Simulation summary

C adatom sitting over a second-layer C, with a dangling bond and three Si back-bonds, near the SiO2 interface on polar 4H-SiC faces, 0.5 Å into the amorphous SiO2 from interface 1, the Si face, (0001), of 4H-SiC against SiO2, total charge 0, reaction: among the atoms of C• + H2O, a step that breaks Si-C and O-H and forms C-H / DFT-r2SCAN (remark: one path at one site in one model; a more direct path may be much lower; the start is hardly a minimum; only H's modes are counted, with one too many at the saddle; not checked against measurements) / ΔZPE of the forward barrier for H: -0.006 eV / ZPE correction to the forward barrier (D): -0.004 eV / ΔZPE of the reverse barrier with hydrogen: 0.036 eV / zero-point correction to the reverse barrier with deuterium: 0.026 eV / ZPE correction to ΔE_rxn with ordinary hydrogen (protium): -0.042 eV / change in reaction energy due to zero-point energy, deuterated: -0.030 eV